Simulation summary

Formula & Symmetry & Functional & Result \\
\hline
wurtz-stannite Ag2CdGeS4 & - & DFT (r2SCAN) & shear modulus 16 GPa; Young's modulus 43 GPa \\
orthorhombic potassium iron oxide (KFeO2) & Pna2_1 & r2SCAN+U & magnetic moment per atom 0.0 μ_B/atom \\